Calculated properties

Task: estimate the r²SCAN result for Y2IrAu in Fm-3m, no. 225.
Answer: bandgap calculated with spin–orbit coupling (SOC) 0.00 eV

Task: estimate the r²SCAN result for Sc2PtGe2 in P4/mbm, no. 127.
Answer: bandgap calculated with spin–orbit coupling (SOC) 0.00 eV

Q: What does r²SCAN+rVV10 give for Rb4LaAc3S8 in R-3m, no. 166?
A: The bandgap calculated with spin–orbit coupling (SOC) is 3.00 eV.

Task: estimate the r²SCAN+rVV10 result for YSn2Se4 in Cmcm, no. 63.
Answer: bandgap calculated with spin–orbit coupling (SOC) 0.00 eV

Task: estimate the r²SCAN result for La5Sn3Cl in P6_3/mcm, no. 193.
Answer: bandgap calculated with spin–orbit coupling (SOC) 0.00 eV

Q: What does HSE06 give for ScPd4Sb in C2/m, no. 12?
A: The bandgap calculated with spin–orbit coupling (SOC) is 0.00 eV.

Q: What does r²SCAN give for TiNb4Ir5 in P4/mmm, no. 123?
A: The bandgap calculated with spin–orbit coupling (SOC) is 0.00 eV.

Q: What does r²SCAN give for Pd3BiTe in P2/m, no. 10?
A: The bandgap calculated with spin–orbit coupling (SOC) is 0.00 eV.